Simulation summary

| formula | space group | system | theory | result |
|---|---|---|---|---|
| Ni5Si | Cmmm, No. 65 | (0 1 0)-oriented surface, film thickness 15.3 Å | PET-OMat-S (machine-learned potential) | surface energy σ 2.37 J/m^2 |
| TaNi5 | Cmmm | - | PET-OMat-S (machine-learned potential) | cell volume per atom 11.8 Å³/atom |
| manganese aluminum | I4_1/amd, No. 141 | - | DFT-r2SCAN | magnetic moment per atom 1.46 μB/atom |
| Al2IrV | Fm-3m, No. 225 | (1 1 0)-oriented surface, film thickness 8.5 Å | DFT-PBEsol | surface energy σ 2.12 J/m^2 |
| As2Ga7P4Sb | R3m, No. 160 | - | DFT-HSE06 | calculated largest E_g near the Fermi energy 0.600 eV; calculated energy gap between occupied and unoccupied states 0.600 eV |
| CsSe4TlY2 | P-6m2, No. 187 | (11-20)-oriented surface, film thickness 10.3 Å | HSEsol | calculated E_g^dir 2.530 eV |
| InGa5P2As4 | Pmm2 | neutral Ga-on-As antisite (site 3 of 4), 24-atom cell, from the pure elements | MACE-MPA-0 (machine-learned potential) | E_form 1.07 eV |
| Hf3S10Ti2 | C2/m, No. 12 | - | r2SCAN+D3(BJ) | calculated band gap 0.65 eV |
| CSn2Y4 | I4/mmm, No. 139 | neutral point defect Va(Sn), 35-atom supercell, elemental reference states | DFT-r2SCAN | E_form 3.81 eV |
| CRhV2 | P6_3/mmc, No. 194 | (11-20)-oriented surface, film thickness 4.2 Å | DFT-PBEsol | surface energy σ 3.19 J/m^2 |
| Co2Ge3 | - | (010)-oriented film, ≈10 Å thick, Ge → Si substitution at the outermost Ge sites | DFT-PBEsol | nearest-neighbor distance averaged over all atoms 2.241 Å; vertical distance between the top and bottom atoms 7.509 Å; nearest-neighbor distance between a substituted site and the rest of the film 2.199 Å |
| C3NSc8 | R-3m, No. 166 | neutral point defect Va(N), 48-atom simulation cell | HSE12s | N(E) within ~0.4 eV of E_F 0.404 states/eV per atom |
| AgMg4Sc3 | P4/mmm, No. 123 | - | WC | N(E) within ~0.4 eV of E_F 0.879 states/eV per atom |
| CHf3N6Zr4 | P1, No. 1 | neutral point defect Va(Zr) (site 2 of 4), 28-atom simulation cell | DFT-r2SCAN | N(E) within ~0.4 eV of E_F 0.248 states/eV per atom |
| GaIn4P5 | I-4, No. 82 | neutral point defect P(In), 30-atom supercell, elemental reference states | DFT-PBEsol | E_form 2.25 eV |
| MnAl2Si | P63/mmc | Zn substituting for Al, 1 in 16 | DFT-r2SCAN | ΔE_sub 0.57 eV |
| BaIrF6 | R-3m | La substituting for Ba, 1 in 8 | DFT-PBEsol | ΔE_sub -1.58 eV |
| Ni6In2Sn3Sb | Pmm2 | - | r2SCAN+rVV10 | calculated band gap 0.00 eV |
| Li2ZnGeO4 | Pmn21 | (110) surface, 8.2 Å film | rigid-ion Morse (force field) | surface energy σ 0.92 J/m^2 |
| As3TeY4 | Pmmm, No. 47 | - | DFT-r2SCAN | lattice parameter a 4.161 Å; b 5.914 Å; lattice parameter c 8.392 Å |
| Al6PtSr | P4/mmm, No. 123 | neutral point defect Va(Al) (5-fold site), 32-atom simulation cell | DFT-r2SCAN | mean outward relaxation of the nearest neighbours around the defect -0.022 Å; largest displacement of a host atom 0.052 Å |
| Mg2Au4AgAl | R-3m | (11-20) surface, 11.4 Å film | DFT-r2SCAN | nearest-neighbor distance averaged over all atoms 2.696 Å; distance between the top and bottom atomic planes of the slab 9.362 Å; minimum atomic pair distance r_min 2.570 Å |
| N3Ta2W | P3, No. 143 | point defect Hf(W), site fraction 1/6 | optB88-vdW | N(E) within ~0.4 eV of E_F 0.334 states/eV per atom |
| LaNiP2Rh | P4/nmm, No. 129 | (1 0 0)-oriented surface, film thickness 8.1 Å | r2SCAN+rVV10 | N(E) within ~0.2 eV of E_F 0.428 states/eV per atom |
| Ta3W5 | Im-3m | neutral N interstitial, 32-atom cell, W-rich | DFT-PBEsol | E_form -0.59 eV |
| CoW | R-3m, No. 166 | - | r2SCAN+rVV10 | magnetic moment per atom 0.79 μB/atom |
| rocksalt gallium(III) nitride | - | point defect Na(Ga), site fraction 1/27 | r2SCAN+D3(BJ)-ATM+SOC | ΔE_sub 2.29 eV |
| Co4Ga3Hf2 | C2/m, No. 12 | (0 1 0)-oriented surface, film thickness 6.4 Å | TASK | N(E) within ~0.2 eV of E_F 0.472 states/eV per atom; spin polarization near the Fermi level -11.94 % |
| Co2PtNi3Al6 | P2/m | - | PET-OMat-S (machine-learned potential) | ΔH_f -0.67 eV/atom |
| FeHf4Pt | P4/mcc, No. 124 | - | vdW-DF2 | N(E) within ~0.4 eV of E_F 1.057 states/eV per atom |
| In2Ga2AsSb3 | P3m1 | (11-20) surface, 11.0 Å film | MACE-MPA-0 (machine-learned potential) | surface energy σ 0.31 J/m^2 |
| N5Ta3W2 | P-6m2, No. 187 | neutral point defect Va(Ta) (site 1 of 2), 40-atom simulation cell | OFR2 | N(E) within ~0.4 eV of E_F 0.319 states/eV per atom |